Relaxed structures from a DFT study of Hf on Ga's site in GaP (F-43m)

They can include metastable forms, forms that only their symmetry keeps from distorting, and reference structures, such as a clean host or a free molecule. Many lattices were held, and may come from another functional. Learned potentials proposed many of the starting structures, and made any amorphous part.

A supercell with the defect (107 Ga, 1 Hf and 108 P atoms, net moment 1 μB), relaxed in HSE06:
216
Lattice="0 0 16.3558 0 16.3559 0 -16.3559 0 0" pbc="T T T"
Ga -10.907 0 0
Ga -5.448 0 0
Hf -0.009 0 0.003
Ga -8.178 2.726 0
Ga -2.75 2.764 0.005
Ga -10.894 5.463 -0.001
Ga -5.463 5.463 0.001
Ga 0 5.456 0
Ga -13.627 8.178 0
Ga -8.178 8.178 0
Ga -2.728 8.178 0
Ga -10.894 10.894 0.001
Ga -5.462 10.893 -0.001
Ga 0 10.899 -0.001
Ga -13.609 13.599 0.002
Ga -8.178 13.63 0
P -14.931 1.444 1.439
P -9.542 1.362 1.362
P -4.084 1.363 1.362
P -12.252 4.111 1.366
P -6.815 4.088 1.363
P -1.362 4.099 1.37
P -14.993 6.818 1.363
P -9.535 6.819 1.365
P -4.092 6.818 1.364
P -12.264 9.538 1.364
P -6.821 9.537 1.365
P -1.363 9.538 1.363
P -4.104 12.246 1.365
P -14.994 12.257 1.369
P -9.541 12.268 1.363
P -1.427 14.906 1.449
P -12.272 14.993 1.362
P -6.814 14.994 1.362
Ga -8.178 0 2.726
Ga -10.904 2.726 2.726
Ga -5.45 2.726 2.726
Ga -13.628 5.461 2.73
Ga -8.177 5.45 2.727
Ga -2.728 5.457 2.729
Ga -10.9 8.179 2.728
Ga -5.455 8.177 2.727
Ga 0 8.178 2.729
Ga -13.628 10.899 2.729
Ga -8.179 10.905 2.726
Ga -2.727 10.895 2.73
Ga -10.906 13.631 2.725
Ga -5.452 13.63 2.725
Ga -2.748 0.007 2.76
Ga -16.349 2.771 2.77
Ga -0.003 13.581 2.775
Ga -13.607 16.351 2.757
P -12.254 1.366 4.108
P -6.815 1.363 4.089
P -1.362 1.369 4.098
P -14.987 4.123 4.122
P -9.541 4.089 4.089
P -4.089 4.09 4.09
P -12.262 6.818 4.092
P -6.817 6.814 4.09
P -1.365 6.819 4.093
P -14.991 9.537 4.093
P -9.539 9.542 4.09
P -4.094 9.538 4.092
P -1.369 12.231 4.124
P -12.266 12.267 4.089
P -6.815 12.267 4.088
P -14.993 14.988 4.098
P -9.54 14.993 4.088
P -4.103 14.99 4.108
Ga -5.462 0.002 5.463
Ga 0 0 5.457
Ga -13.629 2.731 5.46
Ga -8.177 2.727 5.45
Ga -2.728 2.729 5.457
Ga -10.901 5.452 5.452
Ga -5.453 5.451 5.451
Ga -0.002 5.471 5.471
Ga -13.626 8.179 5.454
Ga -8.178 8.178 5.452
Ga -2.73 8.177 5.454
Ga -16.353 10.883 5.473
Ga -10.902 10.904 5.451
Ga -5.454 10.904 5.452
Ga -13.627 13.627 5.457
Ga -8.178 13.629 5.45
Ga -2.727 13.625 5.46
Ga -10.894 16.354 5.462
P -14.993 1.363 6.817
P -9.535 1.364 6.818
P -4.092 1.364 6.818
P -12.262 4.092 6.818
P -6.817 4.09 6.814
P -1.365 4.093 6.819
P -14.988 6.824 6.824
P -9.54 6.816 6.815
P -4.093 6.815 6.815
P -12.263 9.541 6.815
P -6.816 9.54 6.815
P -1.367 9.531 6.825
P -14.991 12.263 6.819
P -9.539 12.266 6.814
P -4.094 12.264 6.818
P -12.264 14.992 6.818
P -6.82 14.991 6.819
P -1.363 14.992 6.818
Ga -13.627 0 8.178
Ga -8.178 0 8.178
Ga -2.728 0 8.178
Ga -10.9 2.728 8.178
Ga -5.455 2.728 8.177
Ga 0 2.729 8.178
Ga -13.626 5.454 8.178
Ga -8.178 5.452 8.178
Ga -2.73 5.454 8.177
Ga -10.902 8.178 8.178
Ga -5.454 8.178 8.178
Ga 0.001 8.177 8.178
Ga -13.626 10.902 8.177
Ga -8.178 10.903 8.178
Ga -2.73 10.902 8.178
Ga -10.9 13.628 8.177
Ga -5.455 13.628 8.179
Ga 0 13.627 8.178
P -12.264 1.364 9.538
P -6.821 1.365 9.537
P -1.363 1.363 9.539
P -14.991 4.093 9.537
P -9.539 4.09 9.542
P -4.094 4.092 9.538
P -12.263 6.815 9.541
P -6.816 6.815 9.54
P -1.367 6.824 9.532
P -14.988 9.532 9.532
P -9.54 9.54 9.54
P -4.093 9.541 9.541
P -12.262 12.264 9.537
P -6.817 12.266 9.542
P -1.365 12.263 9.537
P -14.993 14.992 9.538
P -9.535 14.991 9.537
P -4.092 14.992 9.538
Ga -10.894 0.002 10.893
Ga 0 -0.001 10.899
Ga -13.627 2.729 10.899
Ga -8.179 2.727 10.905
Ga -2.727 2.73 10.896
Ga -16.353 5.471 10.885
Ga -10.902 5.452 10.904
Ga -5.454 5.452 10.904
Ga -13.626 8.177 10.902
Ga -8.178 8.178 10.903
Ga -2.73 8.179 10.902
Ga -10.901 10.904 10.903
Ga -5.453 10.904 10.904
Ga -0.003 10.884 10.884
Ga -13.629 13.625 10.895
Ga -8.177 13.629 10.905
Ga -2.728 13.627 10.899
Ga -5.463 16.354 10.893
P -4.103 1.366 12.248
P -1.369 4.122 12.234
P -14.987 12.233 12.233
P -12.254 14.99 12.247
P -14.993 1.368 12.258
P -9.541 1.363 12.267
P -12.266 4.09 12.266
P -6.815 4.089 12.267
P -14.991 6.819 12.263
P -9.539 6.814 12.266
P -4.094 6.818 12.264
P -12.262 9.538 12.264
P -6.817 9.542 12.266
P -1.365 9.537 12.262
P -9.541 12.267 12.267
P -4.089 12.266 12.266
P -6.815 14.993 12.267
P -1.361 14.986 12.258
Ga -13.608 0.006 13.598
Ga -8.178 0 13.63
Ga -10.906 2.725 13.631
Ga -5.452 2.726 13.63
Ga -0.001 2.773 13.584
Ga -13.627 5.458 13.626
Ga -8.179 5.451 13.629
Ga -2.727 5.461 13.626
Ga -10.9 8.178 13.628
Ga -5.455 8.179 13.628
Ga 0 8.178 13.627
Ga -13.629 10.896 13.625
Ga -8.177 10.905 13.629
Ga -2.728 10.899 13.626
Ga -16.349 13.585 13.586
Ga -10.905 13.63 13.63
Ga -5.45 13.63 13.63
Ga -2.748 16.349 13.596
P -1.429 1.45 14.911
P -14.933 14.916 14.916
P -12.271 1.362 14.993
P -6.814 1.362 14.994
P -14.992 4.1 14.986
P -9.541 4.088 14.993
P -4.105 4.111 14.989
P -12.263 6.818 14.991
P -6.821 6.819 14.991
P -1.363 6.817 14.992
P -14.993 9.539 14.992
P -9.535 9.537 14.991
P -4.092 9.538 14.991
P -12.254 12.247 14.99
P -6.815 12.267 14.993
P -1.362 12.257 14.985
P -9.542 14.993 14.993
P -4.084 14.993 14.993
Ga -13.607 2.759 16.353
Ga -2.747 13.595 16.351
